LiInS2 (space group P3m1) | LDA | calculated band gap 0.5 eV; vs experiment: LiInS2 (Pna21): band gap 3.59 eV (298 K)